DFT results

LAK on r²SCAN geometries predicts that an O atom (bonded to 3 Ga; 3.84 Å from the defect) at interstitial H (charge -1; as H on metal; nearest metals Ga at 1.5 Å, Ga at 2.5 Å, Ga at 2.8 Å, Ga at 3.0 Å and Ga at 3.2 Å) in amorphous Ga2O3 (remark: such values missed their lab check; a learned potential made the glass; usually not the lowest form at this charge; includes a lasting rearrangement of the glass) has a ¹⁷O quadrupolar coupling constant C_Q of 5.46 MHz.